We ran DFT-r2SCAN on Ca3Ag3Ga8 in Immm and found that its plasma frequency is 4.17 eV, its rms Fermi velocity is 7.21 ×10⁵ m/s, its resistivity times mean free path is 20.9 ×10⁻¹⁶ Ω m², its lowest plasma frequency is 3.77 eV, its highest plasma frequency is 4.62 eV and its resistivity times mean free path along best axis is 17.2 ×10⁻¹⁶ Ω m².